DFT-PBEsol gives the (100) surface of Sc₅NO₅ [C2/m, no. 12] (4.7 Å thin film) a density of states within about 0.2 eV of the Fermi level of 0.511 states/eV per atom.